{"formula": "MoSi2-type Ti2Pd", "sg": "I4/mmm", "case": "(101) surface, 5.9 Å film", "xc": "mBEEF", "density of states N(E) averaged over approximately E_F ± 0.2 eV [states/eV per atom]": 1.230}
{"formula": "TaWO₄", "sg": "No. 8", "xc": "r2SCAN+D3(BJ)", "density of states N(E) averaged over approximately E_F ± 0.2 eV [states/eV per atom]": 0.330}
{"formula": "Ta4WMo", "case": "(110) film, about 9 Å thick, with Ti for the outermost W", "xc": "PBEsol", "density of states N(E) averaged over approximately E_F ± 0.2 eV [states/eV per atom]": 1.076}
{"formula": "Zr₂CoGe₂ (010)", "sg": "No. 12", "case": "5.9 Å slab", "xc": "r2SCAN", "density of states N(E) averaged over approximately E_F ± 0.2 eV [states/eV per atom]": 0.970}